Formula & Case & Theory & Remark & Result \\
\hline
bare cubic TaN(100), distorted & C atom (bonded to 3 H and C) of intact adsorbed EtCOOH, coverage 0.65 per nm² & PBEsol ΔSCF on r2SCAN+rVV10 geometries & its lab check passed, but had no case like this; the thin slab distorts; the surface is metastable, as it has a lower form; the slab is probably too thin, so it may be 0.4 eV off; at best metastable, as a reacted form is lower & C 1s BE (vs. EF, one-point calibration to experiment) 285.70 eV \\
reaction acac* → CH3C(CH)O* + CH3CO* on Al/Cu-terminated η2-CuAl(001) (axes b < c < a) & acac: acetylacetonate & harmonic transition-state theory on RPBE//rev-vdW-DF2 & - & log10 of the rate constant of the forward reaction in s⁻¹ at 200 °C 4.4; log10 of the rate constant of the forward reaction in s⁻¹ at 300 °C 5.7; log10 of the rate constant of the forward reaction in s⁻¹ at 400 °C 6.5; log10 of the site-normalized backward rate constant in s⁻¹ at unit coverages, 300 °C 5.4 \\